Within DFT-r2SCAN, the (0 0 1) face of FeTa$_{35}$N$_{18}$ (space group Cm, #8) is found to have a surface energy of 2.86 J/m2. Within r²SCAN+rVV10, Zr6AuAl2 (space group P-62m) is found to have a formation energy from the elements of -0.39 eV/atom. Within DFT-HSE06, Ca$_{5}$Al$_{2}$As$_{6}$ (space group Pbam, #55) is found to have a theoretical E$_{gap}$ of 0.95 eV. Within DFT-r2SCAN, the (10-14) face of MgHfO$_{3}$ (space group R-3, #148) is found to have a surface energy of 1.20 J/m2.